First-principles data

LDA run on Pt2NiZn (C2/m), on the lattice of Pt2NiCd finished: density of states within about 0.2 eV of the Fermi energy = 0.973 states/eV per atom, ⟨v_F⟩ = 3.408 10⁵ m/s, spin polarization near E_F = -16.70 %, largest local magnetic moment (spin contribution) = 0.152 μB
GGA-PBE run on Sb₂TiAlO₆ (Pmm2, no. 25) finished: density of states within about 0.2 eV of the Fermi energy = 0.243 states/eV per atom, spin polarization near E_F = 48.72 %, largest local magnetic moment (spin contribution) = 0.437 μB
LDA run on NbMoS₃Se (P3m1, no. 156), at 4.5 GPa finished: density of states within about 0.2 eV of the Fermi energy = 0.425 states/eV per atom
SCAN run on PtNiGe₃ (P3m1, no. 156) finished: density of states within about 0.2 eV of the Fermi energy = 0.461 states/eV per atom
GGA-PBE run on HfTaN₂ (P6̄m2, no. 187) finished: density of states within about 0.2 eV of the Fermi energy = 0.332 states/eV per atom, ⟨v_F⟩ = 4.815 10⁵ m/s
TPSS run on CoPtAl₂ (P4/mmm, no. 123), at 6 GPa finished: density of states within about 0.2 eV of the Fermi energy = 0.311 states/eV per atom, ⟨v_F⟩ = 6.984 10⁵ m/s, spin polarization near E_F = 29.35 %, largest local magnetic moment (spin contribution) = 0.777 μB
SCAN run on palladium ditelluride (PdTe₂) (P3̄m1, no. 164), at 3 GPa finished: density of states within about 0.2 eV of the Fermi energy = 0.453 states/eV per atom, ⟨v_F⟩ = 7.541 10⁵ m/s
GGA-PBE run on PbSnPBi (R3m), at 1 GPa finished: density of states within about 0.2 eV of the Fermi energy = 0.385 states/eV per atom
LAK run on Li₂GeMoSe₆ (R3̄, no. 148) finished: density of states within about 0.2 eV of the Fermi energy = 0.382 states/eV per atom
r²SCAN run on Si₃CGe₂ (P3m1, no. 156) finished: density of states within about 0.2 eV of the Fermi energy = 0.104 states/eV per atom
LDA run on AlB₃N₂Sb₂ (Pmm2, no. 25) finished: density of states within about 0.2 eV of the Fermi energy = 0.325 states/eV per atom
GGA-PBEsol run on Rh₄Ti₃Al (Im3̄m, no. 229), lattice fixed to that of Ni₄Ti₃Al finished: density of states within about 0.2 eV of the Fermi energy = 1.031 states/eV per atom
GGA-PBEsol run on L21 Ni₂CuSn finished: density of states within about 0.2 eV of the Fermi energy = 0.531 states/eV per atom, ⟨v_F⟩ = 6.324 10⁵ m/s
GGA-PBEsol run on Fe₂Pt₂PdNi₃ (Pmm2, no. 25) finished: density of states within about 0.2 eV of the Fermi energy = 0.867 states/eV per atom, spin polarization near E_F = -56.14 %, largest local magnetic moment (spin contribution) = 3.052 μB
WC run on TiWSi₄ (Amm2, no. 38) finished: density of states within about 0.2 eV of the Fermi energy = 0.527 states/eV per atom
GGA-PBEsol run on Nb₅CN₄ (R3̄m, no. 166), lattice fixed to that of Hf₅CN₄ finished: density of states within about 0.2 eV of the Fermi energy = 0.501 states/eV per atom